Calculated properties

HSE06 on r²SCAN geometries gives an O atom (bonded to 1 Ga and 2 Zn; 2.99 Å from the defect) at an O vacancy (charge +2; the missing O was bonded to 1 Ga and 2 Zn; nearest metals Zn at 2.4 Å, Ga at 2.4 Å, Zn at 3.0 Å, Zn at 3.2 Å and Zn at 3.5 Å) in a-GaZnO (Ga:Zn = 1:2) (remark: such values missed their lab check; a learned potential made the glass) a ¹⁷O quadrupole coupling constant (C_Q) of 5.94 MHz.

r²SCAN on HSE06 geometries gives a pair made of a substitutional Fe impurity at the Ga site and a substitutional O impurity at the N site in hexagonal GaN (charge +1, spin 5/2, about Cs symmetry, nucleus: Ga with 4 N at 1.94 to 1.95 Å, 3.2 Å from the atom with the most spin, mean of 2 alike) a C_Q(⁶⁹Ga) of -4.30 MHz and a Voronoi spin population of the atom of 0.012 electrons.

DLPNO-CCSD(T)/CBS//B3LYP-D4 plus ωB97M-V/SMD solvation predicts that Si-Si bond cleavage in Si(OH)3-SiH2F (a cluster model of silicon) by HF2⁻ in aqueous solution (3 extra explicit H2O, [etchant] = 1 M, associative pathway) (remark: this method missed its lab check) has a relative Gibbs energy of the post-reaction complex (25 °C, separated reactants as zero) of -116.3 kJ/mol.

r2SCAN gives a pair made of antisite As on the Ga sublattice and a H interstitial in zinc-blende GaAs (space group F-43m, #216) (charge +1, C3v symmetry, local vibrational mode: the 2nd highest of 2, a bend or wag of H across its bond to As, 2-fold degenerate) a harmonic frequency of 731 1/cm, an ω_harm (64-site cell, 1 k-point) of 732 1/cm and a harmonic frequency with the defect's H replaced by D of 519 1/cm.

LDA gives a bilayer of BiTeCl (Te-Bi-Cl from the bottom) on BiTeCl (Cl-Bi-Te from the bottom) in AcB CaB stacking (stacking sequence read from the bottom up, capital letters denote anions) (remark: not checked against measurements) a calculated energy gap of 1.18 eV.

DD-PBE0 on HSE06 geometries predicts that a pair made of a substitutional O impurity at the P site and a substitutional S impurity at the P site in cubic InP (space group F-43m, #216) (q = +1, S = 1/2, approximate Cs symmetry) (remark: this charge is never the stable one) has a spin population summed over all In atoms of 0.46 electrons, a spin population summed over all O atoms of 0.10 electrons, a spin population summed over all P atoms of 0.41 electrons and a spin population summed over all S atoms of 0.03 electrons.

HISS predicts that an O vacancy in amorphous SnO2 (Fermi level at the conduction band minimum, against ½O2) (remark: a learned potential made the glass; not checked against measurements; some of its traps are shallow in r2SCAN, and may ionise in a larger cell; at some sites another trap is over 1 eV lower) has a formation energy standard deviation among defect sites, charge 0 of 1.07 eV.

r2SCAN gives the 13 O atoms (those within 4 Å of the defect) at an O vacancy holding one H (charge +1; as H on metal; the missing O was bonded to 1 In and 3 Zn; nearest metals In at 1.8 Å, Zn at 2.1 Å, Zn at 2.3 Å, Zn at 3.1 Å and Zn at 3.3 Å) in a-InZnO (In:Zn = 1:1) (remark: not checked against measurements; a learned potential made the glass; includes a lasting rearrangement of the glass; without the cell's charged background, about 0.2 eV higher per unit of positive charge) a site-averaged initial-state O 1s CLBE shift relative to the same sites without the defect of 0.11 eV.

r²SCAN on r²SCAN+rVV10 geometries gives bromine-doped 2H-WSe2 (P63/mmc) at a doping concentration of 2.0×10²¹ cm⁻³ (6.25% of Se sites) (bulk layered structure, periodically repeated neutral impurities, r2SCAN+rVV10 lattice of the pure host, spin-orbit coupling not included) (remark: the same calculation in HSE06 missed its lab check) a calculated bandgap shift upon doping, measured between the host-like band edges of -0.139 eV.

LDA predicts that Sr and Si co-doped wurtzite GaN (25% and 25% of cation sites, respectively) (unstressed, disorder represented by a single Ga24Sr12Si12N48 quasirandom cell) (remark: not checked against measurements) has a κ_⊥ (static, perpendicular to c, fixed strain) of 12.84 and a static k value along c at fixed strain of 15.15.

transition-state theory with Eckart tunneling on ωB97M-V//ωB97X-D3(BJ) predicts that the gas-phase protolysis NbCp(CO)4 + HI → NbI(CO)4 + CpH (remark: this method missed its lab check on rates) has a high-pressure-limit log₁₀(reaction efficiency per collision) at 100 °C of -21.8, a high-pressure-limit log₁₀(reaction efficiency per collision) at 200 °C of -18.2, a high-pressure-limit log₁₀(reaction efficiency per collision) at 300 °C of -15.8 and a high-pressure-limit log₁₀(reaction efficiency per collision) at 400 °C of -14.2.

RPBE//r²SCAN+rVV10 predicts that the reaction N2H4(g) → NH2* + NH2* (dissociative adsorption; NH2 goes to the In rest atom and NH2 to the In adatom) at an adatom and the nearest rest atom (bare In and bare In) on clean InN(0001)-2×2 with In adatoms (1.30 nm² cell) (remark: r2SCAN+rVV10 missed its lab check on barriers; a structure isn't fully relaxed) has an activation energy from the adsorbed state of 1.02 eV and an activation energy for the back reaction of 2.43 eV.

r²SCAN+rVV10 gives the band of the bend of OH bonded to two Hf and Mo (the higher in wavenumber of 2 such; one mode per cell) at the reacting site before the step O-H* + O-MoO2Cl* → (O)2MoO2* + HCl (earlier: MoO2Cl2 binds at O-H and loses Cl as HCl) on hydroxylated (001) surface of monoclinic HfO2 with 7.6 bridging OH groups per nm² (computational cell 1.1 nm² in area) a relative contribution of the named vibration to the band of 78 %.

HISS predicts that Cl on O's site in amorphous Ga-Zn oxide (Ga:Zn = 1:1) (at an O site originally bonded to Ga at 1.84 Å, Ga at 1.89 Å, Zn at 1.91 Å) (remark: a learned potential made the glass; not checked against measurements; one site in one model; includes a lasting rearrangement of the glass) has a Fermi level, counted upwards from the conduction band minimum, at which the ion takes two electrons and parts into a neutral O vacancy and a distant ion (charge +1) of -0.26 eV.

PBEsol predicts that Al3 Pd2 (space group P-3m1, #164) (D5₁₃, tension along [2-1-10] with the transverse and shear stresses relaxed to zero) (remark: not checked against measurements; in r2SCAN an instability sets in before the peak) has an ε_eng at peak tensile stress of 22.5 %.

HSE06 predicts that a pair made of a substitutional Li impurity at the Al site and a substitutional Ti impurity at the Al site in wurtzite AlN (space group P6_3mc, #186) (charge +1, spin 1, about C1 symmetry, nucleus: Al with 4 N at 1.86 to 1.89 Å, 1.89 Å from the atom with the most spin) (remark: the ground state is unsure; the isotropic part lacks core polarization) has a ²⁷Al isotropic hyperfine coupling constant of -13.5 MHz and an axial part b of the aluminum-27 hyperfine interaction (A∥ = A_iso + 2b) of 0.50 MHz.